Computed values

Formula	Space group	System	Theory	Remark	Result
C10H4Cl5NO2S	P-1	uniaxial strain ε = -3% along [001]	HSE06+D3(BJ)	-	electron band mass 3.84 m_e
Li2CAs2	I4/mmm	-	GGA-PBEsol	-	volume 26.3 Å³ per atom
BaBiBrCa	R-3m	at the lattice parameters of BaCaSbBr	r²SCAN	-	hole effective mass (harmonic mean over directions) 1.419 m_e; G_VRH 13.92 GPa; Young's modulus E in the Hill approximation 36.44 GPa; elastic tensor component C11 49.18 GPa; elastic tensor component C12 27.74 GPa
Br4NbOTl	C2	(010) in-plane biaxial strain of +0.8%	r²SCAN+rVV10	-	calculated E_gap 1.33 eV
Ge2Ru5Si3	P2/m	-	GGA-PBEsol	-	ΔE_f -0.54 eV/atom
SrMgCoGa2	P4/mmm	spins ferromagnetic	mBEEF	doubtful: it includes the strain energy of another functional's geometry	ΔE_f -0.28 eV/atom
Ti2Al7	Fmmm	-	PET-OMat-S (machine-learned potential)	-	ΔE_f -0.20 eV/atom
F2OSb2Sr2Ti2	I4/mmm	(001) in-plane biaxial strain of +2%	r²SCAN	-	volume 20.1 Å³ per atom
CGaMo2	C2/m	-	HSE	doubtful: it includes the strain energy of another functional's geometry	ΔE_f -0.09 eV/atom
AuBr6Ta	R-3	external pressure of 8 GPa	HSE	-	calculated min. direct gap 1.530 eV
Ga2Mg2Se3Te2	P-3m1	-	rev-vdW-DF2	-	calculated E_gap 0.00 eV
PtVMoSe6	Cm	-	OFR2	-	average DOS within approximately ±0.2 eV of the Fermi level 0.312 states/eV per atom